DFT results

With DFT (r2SCAN), we obtain for a tetragonal InAl4PSb4(100) slab in #82 (19.2 Å film) an ionization energy of 5.19 eV.

With DFT (r2SCAN), we obtain for a neutral tantalum antisite on the iron site (Ta_Fe) in orthorhombic TaFeAs in #62 (24-atom cell) a mean outward NN displacement Δr around the defect of 0.161 angstrom and a max. displacement of host atoms of 0.177 angstrom.

With DFT (PBEsol), we obtain for a neutral Ba vacancy (next to 4 Au and 3 Cu) in Ba2AuCu in Pmc21 (32-atom cell) a DOS within ~0.4 eV of EF of 0.654 states/eV per atom.

Calculations on tetragonal CaTaNi6 in #123 with N12 yield a DOS within ~0.4 eV of EF of 0.798 states/eV per atom.

Calculations on the (110) surface of MgLa2Al in Fm-3m (13.5 Å film) with HSE12s yield a DOS within ~0.2 eV of EF of 0.813 states/eV per atom.

With DFT (r2SCAN), we obtain for a manganese-for-niobium substitution (Mn_Nb) in rhombohedral KNbO3 (1 in 7) a largest atomic spin magnetic moment of 2.734 Bohr magnetons.

With r2SCAN+rVV10, we obtain for a sodium-for-tin substitution (Na_Sn) in LN-type ZnSnO3 (1 in 8) a net μ_spin per cell of 3 Bohr magnetons and a largest atomic spin magnetic moment of 0.232 Bohr magnetons.

Calculations on a two-dimensional crystal of rhombohedral CoPt3Se8 in #166 (1 layer) with hybrid DFT (HSE06) yield a vacuum work function of 6.02 eV.

With hybrid DFT (HSE06), we obtain for monoclinic V5Cr6MoGe4 in #5 (remark: doubtful: it includes the strain energy of another functional's geometry) a ΔHf of 0.08 eV atom⁻¹.

With DFT (r2SCAN), we obtain for a trigonal Ba2CdZnO2S2(11-20) slab in #156 (6.1 Å film) a CBM depth below vacuum of 2.06 eV.

With HSE03, we obtain for a neutral copper antisite on the silver site (Cu_Ag) in cubic CaAgCu4 in #216 (24-atom cell) a DOS within ~0.4 eV of EF of 0.337 states/eV per atom.

Measurements on undoped Sr2MnGe2OS6 (tetragonal, P-421m) find a band gap of 3.51 eV. Calculations on an indium-for-germanium substitution (In_Ge) in tetragonal Sr2MnGe2OS6 in #113 (1 in 8) with hybrid DFT (HSE06) (remark: not the ground state; doubtful: the k-mesh, or the interpolation on it, may be too coarse) yield a calculated largest energy gap near the Fermi level of 2.571 eV.

Calculations on a tetragonal LiUN2(001) slab in #141 (8.3 Å film) with DFT-LDA (remark: doubtful: it includes the strain energy of another functional's geometry) yield a surface energy per unit area of 1.10 J/m².

With DFT (PBEsol), we obtain for a cubic PbS2(001) slab in #205 (10.3 Å film) an ionization energy of 4.18 eV.

Calculations on a magnesium-for-titanium substitution (Mg_Ti) in tetragonal TiCoNi2Al4 in #123 (1 in 4) with hybrid DFT (HSE06) yield a substitutional energy of 1.07 eV.

Calculations on a neutral Rh vacancy in CaRh2GaGe in I4mm (25-atom cell) with DFT (r2SCAN) yield a mean outward NN displacement Δr around the defect of -0.236 angstrom and a max. displacement of host atoms of 0.264 angstrom.